Crystal  Case  Theory  Remark  Shortest N–F bond length [Å]  N-F bond length (max) [Å]  Height above the topmost non-hydrogen atom of the adsorbate-free surface [Å]
bare monoclinic HfO2(001)  N atom (bonded to 3 F) of intact adsorbed NF3, coverage 0.95 per nm²  r2SCAN+rVV10  the surface is metastable, as it has a lower form; at best metastable, as a reacted form is lower  1.34  1.53  1.8